Calculated properties

| Crystal | Symmetry | Functional | Density [g/cc] | Mean NN distance [Å] | Lattice parameter along the a axis [Å] | Unit-cell parameter c [Å] | Average nearest-neighbor distance around As (CN = 4) [Å] |
|---|---|---|---|---|---|---|---|
| ordered In0.5Al0.5As | #156 | GGA-PBEsol | 4.755 | 2.511 | 4.148 | 27.34 | 2.550 |